Calculated properties

Formula  Symmetry  Case  Functional  Remark  Formation energy per atom [eV per atom]  expt.
LiMgIr8Zn2Ga4  I4/mmm  -  MACE-MPA-0 (machine-learned potential)  -  -0.35  -
CoPd2Ni3GeSi5  Pmm2  -  r²SCAN  -  -0.33  -
CuS  P63/mmc  -  RPA@r2SCAN  -  -0.17  CuS (hexagonal, P63/mmc): formation enthalpy = -53 kJ/mol
CoPtAuAgSn4  Cm  -  HSE06  doubtful: it includes the strain energy of another functional's geometry  -0.13  -
La3MnAlS7  P6_3  FM spin arrangement  r²SCAN  -  -2.08  -
WRe2S6  P-6m2  -  LDA  -  -0.79  -
Y3Rh2Pt  P4/mmm  -  PET-OMAD-S (machine-learned potential)  -  -0.93  -
V2CoIrSi2  P-4m2  -  r²SCAN  -  -0.62  -
ordered InP0.5As0.25Sb0.25  Pmm2  -  r²SCAN  -  -0.31  -
SrZrPI  R3m  -  RPA@r2SCAN  -  -1.20  -
ScTa2Sn4  I4/mmm  -  rev-vdW-DF2  doubtful: it includes the strain energy of another functional's geometry  0.22  -
Ta2MnPd9  P4/mmm  -  PET-OMat-S (machine-learned potential)  -  -0.42  -
TiSn3S4Se4  Pm  -  r2SCAN+rVV10  -  -0.69  -
Ta3HgN  Cmcm  -  MACE-MPA-0 (machine-learned potential)  -  -0.33  -
PtCo8  I4/mmm  -  GGA-PBEsol  -  0.00  -
Hf2MoSe3Te3  P3m1  -  PET-MAD-S 1.6 (machine-learned potential)  doubtful: it includes the strain energy of another functional's geometry  -0.96  -